Simulation summary

K2AuTaS4 (Fddd); r2SCAN+rVV10; centroid of the occupied S 3p PDOS (E_VBM = 0) -2.44 eV
Sr2CeHgS5 (Cmc21); r2SCAN+rVV10; centroid of the occupied S 3p PDOS (E_VBM = 0) -1.94 eV
RbIn2SnBr5 (Cmc21); r2SCAN+rVV10; centroid of the occupied Sn 5s PDOS (E_VBM = 0) -5.35 eV; occupation n_5p per Sn atom 1.4; occupation n_4p per Br atom 5.4; centroid of the occupied Br 4p PDOS (E_VBM = 0) -2.55 eV
Rb3Ca2PbBr9 (P-3m1); r2SCAN+rVV10; centroid of the occupied Br 4p PDOS (E_VBM = 0) -1.35 eV
Tl5At2Cl3 (C2/m); r2SCAN+rVV10; centroid of the occupied Cl 3p PDOS (E_VBM = 0) -2.59 eV
Rb2BiTe2 (Cmc21); r2SCAN+rVV10; centroid of the occupied Te 5s PDOS (E_VBM = 0) -10.01 eV; occupation n_5p per Te atom 4.8; centroid of the occupied Te 5p PDOS (E_VBM = 0) -1.45 eV
silver bismuth diselenide (R-3m); r2SCAN+rVV10; centroid of the occupied Se 4p PDOS (E_VBM = 0) -2.11 eV
Ba4PbSe5 (I4); r2SCAN+rVV10; centroid of the occupied Se 4p PDOS (E_VBM = 0) -0.93 eV
TaTe2Br6 (P-1); r2SCAN+rVV10; centroid of the occupied Br 4p PDOS (E_VBM = 0) -2.00 eV
TlAg3S2 (Pbcn); r2SCAN meta-GGA; centroid of the occupied S 3p PDOS (E_VBM = 0) -2.82 eV
C20H13ClS (P-1); r2SCAN+rVV10; centroid of the occupied Cl 3p PDOS (E_VBM = 0) -4.01 eV
tetragonal TmAgTe2; r2SCAN+rVV10; centroid of the occupied Te 5p PDOS (E_VBM = 0) -2.75 eV
KMnPuBr6 (P-31c); r2SCAN+U; centroid of the occupied Pu 5f PDOS (E_VBM = 0) -0.57 eV; occupation n_4p per Br atom 5.5; centroid of the occupied Br 4p PDOS (E_VBM = 0) -2.03 eV
AgIn3Se5 (P1); r2SCAN+rVV10; centroid of the occupied Se 4p PDOS (E_VBM = 0) -2.51 eV
BaSn3I8 (R-3m); r2SCAN+rVV10; centroid of the occupied I 5p PDOS (E_VBM = 0) -1.93 eV
Sr3GaSb3 (Cmce); r2SCAN+rVV10; centroid of the occupied Sb 5p PDOS (E_VBM = 0) -1.66 eV